Simulation summary

Compound & Space group & Theory & Result \\
\hline
half-Heusler SnCuMg & - & PBEsol with the coupling to phonons & Sommerfeld coefficient 2.98 mJ/(mol K²) \\
CuHoSb$_2$ & P4/nmm, tetragonal & r²SCAN+rVV10 & mean atomic volume 22 Å³/atom \\
AuHf$_2$C & P6$_3$/mmc, hexagonal & PBEsol & density 14.69 g/cm3; N(E$_F$) 0.76 per eV per atom \\
Tl$_4$Sr & I4/m, tetragonal & PBEsol & computed E$_g$ 0.0 eV \\